Crystal & Symmetry & Case & Theory & Remark & Formation energy [eV per atom] & experimental value \\
\hline
orthorhombic ZnAgPt$_2$ & Pmmm & - & LDA & doubtful: it includes the strain energy of another functional's geometry & -0.24 & - \\
rhombohedral Cu$_4$ZrLu$_2$Ca & R-3m & - & PBEsol & doubtful: it includes the strain energy of another functional's geometry & -0.13 & - \\
CO2 & P6422 & - & SevenNet-l3i5 (machine-learned potential) & - & -0.60 & - \\
VO$_2$(B) & C2/m & - & SCAN & doubtful: it includes the strain energy of another functional's geometry & -2.67 & V2O4 (P21/c): formation enthalpy -344 kcal/mol (298 K) \\
Ag2PdSn & P4/nmm & - & PET-OMat-S (machine-learned potential) & - & -0.20 & - \\
orthorhombic InNiRbF$_6$ & Imma & - & PBE+U & - & -2.75 & - \\
rhombohedral BiKO$_3$ & R-3c & - & SevenNet-0 (machine-learned potential) & - & -1.13 & - \\
MgZn2O3 & C2221 & - & PBE & - & -1.84 & - \\
hexagonal TaVSe$_4$ & P-6m2 & FM state & PBE & doubtful: it includes the strain energy of another functional's geometry & -0.73 & - \\
rocksalt RbBr & Fm-3m & - & LAK & - & -2.13 & formation enthalpy -394.6 kJ/mol (cubic, 298 K) \\
rhombohedral AuCoMg$_4$Li$_2$ & R-3m & - & PBE & doubtful: it includes the strain energy of another functional's geometry & -0.19 & - \\
KCd4As3 & R-3m & - & LDA & doubtful: it includes the strain energy of another functional's geometry & -0.20 & - \\
VMoN2 & P-6m2 & - & r2SCAN & - & -0.90 & - \\
ZrNb5N6 & R32 & - & r2SCAN & - & -1.44 & - \\
cubic PdSe$_2$ & Pa-3 & initial structure: pyrite & r2SCAN+rVV10 & - & -0.30 & - \\
orthorhombic Al$_3$CuNiCo & Cmcm & - & PET-OMat-S (machine-learned potential) & - & -0.32 & - \\